{"compound": "Ba2TiSnO6", "space_group": "P4/mmm", "system": "(001) in-plane biaxial strain of +2.4%", "method": "PET-MAD-S 1.6 (machine-learned potential)", "energy relative to the unstrained structure [meV/atom]": 14.91, "half-trace of the in-plane stress tensor (compression negative) [GPa]": 7.061}